Computed values

compound; case; method; remark; E_vac(modified) − E_vac(unmodified), each relative to the potential deep in the slab [eV]
hydroxylated MgO(111) (13.1 bridging OH/nm²) after OH → Cl exchange at 9.8 sites per nm²; 0.92 nm² cell; rev-vdW-DF2//r²SCAN+rVV10; a rebuilt layer, which a real surface needn't reach; 3.23